hexagonal AlBNAs [P-6m2, hexagonal]
functional: PBEsol+D3
calculated band gap: 0.00 eV

rock-salt SrSe [Fm-3m]
functional: HSE06@PBE
calculated band gap: 3.19 eV
experiment: optical gap = 3.73 eV (NaCl type, 300 K, absorption edge)